Calculated properties

RPBE-D3//r2SCAN+rVV10 predicts that OH adsorbed on amorphous Si3N4 with 4.3 NH2 and 4.3 NH per nm² (coverage 0.86 per nm², intact) (remark: not checked against measurements; one small patch, and a learned potential made the glass; the surface is metastable, as it has a lower form; a bond of the surface opens) has an adsorption energy, negative when adsorption is favourable of -2.78 eV.
CCSD(T)//ωB97X-D3(BJ) gives the gas-phase dissociative electron attachment e⁻ + BH2(NHtBu) → BH2 + NHtBu⁻ (remark: not checked against measurements) a thermochemical onset at 0 K of 5.03 eV.